DFT results

Crystal; Symmetry; System; Theory; Result
HfZrSn; P-62m, #189; -; PET-OMat-S (machine-learned potential); formation energy from the elements -0.40 eV atom⁻¹
L10 VIr; P4/mmm; Li substituting for V, 1 in 16; r2SCAN; electronic density of states near the Fermi level (within about 0.4 eV) 1.010 states/eV per atom